Computed values

| compound | space group | theory | remark | ΔH_mix relative to SrBr₂ (Pnma) and SrCl₂ (Pnma) [meV per atom] |
|---|---|---|---|---|
| Sr4Br3Cl5 | Pm | WC | doubtful: it includes the strain energy of another functional's geometry | 8.007 |
| Sr4Br7Cl | Pm | WC | doubtful: it includes the strain energy of another functional's geometry | 2.061 |